Computed values

Calculations on S at the Σ9 (114)[1-10] symmetric tilt grain boundary in fcc Ir (substituting for Ir 1.2 Å from the boundary plane, one solute atom per 1.25 nm²) with r2SCAN (remark: this method missed its lab check) yield a segregation energy from substitutional solution in bulk iridium (negative when the solute is bound) of -1.30 eV.

With PBEsol, we obtain for O segregant at the N-terminated Ir(111)/WC-type TaN(0001) coincidence interface (one solute atom per 1.02 nm², matched at 16:13 surface cells, rotated by 13.9°, TaN strained by 2.7% and 2.7%) (remark: not checked against measurements; an idealized interface, with no sites tried inside the TaN) a minimum segregation energy over all sites, relative to a substitutional site in bulk Ir (negative if bound) of -2.41 eV.

Calculations on Cl at the Ir(111)/β-Si<sub>3</sub>N<sub>4</sub>(0001) coincidence interface (one solute atom per 1.60 nm², matched at 25:3 surface cells, rotated by 30°, Si3N4 strained by 3.2% and 3.2%) with r2SCAN (remark: not checked against measurements; an idealized interface, with no sites tried inside the Si3N4) yield a minimum segregation energy over all sites, relative to a substitutional site in bulk Ir (negative if bound) of -4.24 eV.

Calculations on Si at the coincidence interface of Ir(111) with Si-terminated 3C-SiC(111) (one solute atom per 0.77 nm², matched at 4:3 surface cells, rotated by 30°, SiC strained by 1.9% and 1.9%) with PBEsol (remark: not checked against measurements; an idealized interface, with no sites tried inside the SiC) yield a minimum segregation energy over all sites, relative to a substitutional site in bulk Ir (negative if bound) of -0.48 eV.